Simulation summary

- HI* on Si-terminated tetragonal WSi2(112) with Cl* preadsorbed at 4.8 nm⁻², 1.24 nm² cell: optB88-vdW//rev-vdW-DF2 (remark: the same calculation in rev-vdW-DF2 missed its lab check on clean surfaces) surface binding energy of the adsorbate, E_b (negative if bound) -0.24 eV
- adsorbate-free Pt(111), reaction Cl* + H* → HCl (ligand's removal by adsorbed hydrogen; following HCl → Cl* + H*), 1.07 nm² cell: r2SCAN+rVV10 (remark: its electronic state is in doubt) Bader atomic charge Q(Cl) of the reacting atom in the transition-state structure -0.28 e, Bader atomic charge Q(H) of the reacting atom in the transition-state structure 0.32 e